Simulation summary

| Formula | Method | Remark | Thermochemical threshold Eth(0 K) [eV] |
|---|---|---|---|
| gas-phase dissociative ionization e⁻ + InMe2(NSi2H6) → InMe2⁺ + NSi2H6 + 2 e⁻ | ωB97M-V//ωB97X-D3(BJ) | not checked against measurements | 9.52 |